We ran HSE06 on CdMg₃TeSSe₂ (Amm2) (remark: doubtful: it includes the strain energy of another functional's geometry) and found that its ΔE_f is -1.17 eV per atom.
When ordered Sn₀.₁₂₅Si₀.₈₇₅C (R3m) is calculated with mTASK, the computed bandgap energy is 1.11 eV.
When Tl₂AlH₅ (P4/mmm) is calculated with HSE12, the m_e* is 0.25 mₑ.
We ran AM05 on In7N3Sb4 (R3) and found that its electronic density of states near the Fermi level (within about 0.4 eV) is 0.222 states/eV per atom.